Formula, Symmetry, Case, Functional, Result
MnCoPd2Ni2, P2/m, +0.75% uniaxial strain along [010], GGA-PBEsol, longest Ni–neighbour distance in the first coordination sphere 2.916 Å; average transverse strain -0.255 %
Cu2PtSc2, "I4/mmm, #139", uniaxial strain ε = -0.8% along [110], GGA-PBEsol, DOS within ~0.2 eV of EF 0.382 states/eV per atom; E_strain 0.586 meV atom⁻¹; tension-positive uniaxial stress -1.504 GPa